DFT results

Task: estimate the PBEsol result for a (100)-oriented surface of indium gallium arsenide (In2Ga3As5) (C2) (13.9 Å film).
Answer: mean NN distance 2.520 Å, geometric slab thickness excluding atomic radii 12.44 Å and minimum atomic pair distance r_min 2.432 Å

Q: What does rev-vdW-DF2 give for a TlSe-type indium monotelluride(101) slab (5.5 Å film) (remark: doubtful: it includes the strain energy of another functional's geometry)?
A: The surface energy σ is 0.3 J m⁻².

Q: What does PBE give for a (11-20)-oriented surface of iron cobalt silicide (FeCoSi4) (R-3m) (7.6 Å film) (remark: doubtful)?
A: The workfunction is 4.8 eV.

Q: What does LDA give for a neutral N vacancy in Ge3N4 (I-43d) (28-atom cell, Ge-rich) (remark: doubtful: it includes the strain energy of another functional's geometry)?
A: The E_form is 2.7 eV.

Q: What does PBE give for Ga5P2As2Sb (R3m)?
A: The volume is 24 Å3/atom.

Task: estimate the PBE result for strontium copper nickel arsenide (Sr2Cu3NiAs4) (C222).
Answer: enthalpy of formation -0.5 eV/atom

Task: estimate the PBEsol result for RuFe2Co3 intermetallic (P4/mmm).
Answer: volume 11 Å3/atom

Q: What does PBE give for a neutral vacant As site (site 2 of 3) in In4PAs3 (P3m1) (32-atom cell)?
A: The calculated occupied-unoccupied gap is 0.000 eV.

Q: What does optB88-vdW give for a ZrSiC2(11-20) slab (P63mc) (8.3 Å film)?
A: The calculated bandgap energy is 1.0 eV.

Task: estimate the PBEsol result for indium gallium arsenide (In3Ga4As7) (Cm).
Answer: calculated occupied-unoccupied gap 0.000 eV

Q: What does r²SCAN give for a (110)-oriented surface of magnesium zinc selenide (MgZnSe2) (P4/mmm) (8.2 Å film) (remark: doubtful: the k-mesh, or the interpolation on it, may be too coarse)?
A: The workfunction is 5.2 eV.

Task: estimate the LDA result for yttrium bismuth chloride (YBiCl6) (P4/mmm) (remark: doubtful: it includes the strain energy of another functional's geometry).
Answer: formation energy referenced to the Pm-3m phases of BiCl3 and YCl3 14.59 meV atom⁻¹

Q: What does HSE06 give for HfIn3Sc3MgO12 (C2)?
A: The calculated bandgap energy is 4.0 eV.

Task: estimate the rev-vdW-DF2 result for Nb replacing Zr in hafnium zirconium titanium selenide (HfZrTiSe6) (P3m1) (1 in 4) (remark: doubtful: it includes the strain energy of another functional's geometry).
Answer: ΔE_sub 1.8 eV

Task: estimate the r²SCAN result for Te substituting for Sb (next to 3 Al and 1 In) in InGaAl2Sb4 (Cm) (6.25% Te).
Answer: lattice constant a 14.79 Å, lattice constant b 4.427 Å, cell parameter along the c axis 7.693 Å, mean distance between the dopant and its 4 nearest neighbours 2.838 Å and ΔV_atom/V_atom 1.066 %

Q: What does PBEsol give for a Nb2Ta2CN3(010) slab (C2/m) (7.5 Å film)?
A: The calculated bandgap energy is 0.0 eV.